Computed values

uncovered (111) face of copper, Ir atom (bonded to 5 C, and to 4 Cu of the surface) of intact adsorbed (1,3-cyclohexadiene)(methylcyclopentadienyl)iridium, adsorbed at an areal density of 0.67/nm²
functional: RPBE ΔSCF on r2SCAN+rVV10 geometries
remark: its lab check passed, but had no case like this; partly dissociated, with a bond stretched by over 18%; its calibration, in a metal, may not carry over; less sure for a transition metal in a compound
core-level Ir 4f7/2 binding energy (from the Fermi level, calibrated to one measured line): 60.60 eV

Ir(111) slab with a p(2×2) array of O adatoms in threefold fcc positions (¼ monolayer), surface Ir atom (bonded to 9 Ir, and to P of the adsorbate; 1.0 Å below the adsorbate-free surface's top heavy atom) beside intact adsorbed PCl3, adsorbed at an areal density of 0.98/nm²
functional: PBEsol ΔSCF on r2SCAN+rVV10 geometries
remark: its lab check passed, but had no case like this; at best metastable, as a reacted form is lower
core-level Ir 4f7/2 binding energy (from the Fermi level, calibrated to one measured line): 60.64 eV
core-level Ir 4f7/2 binding-energy shift (relative to the substrate's own line): -0.17 eV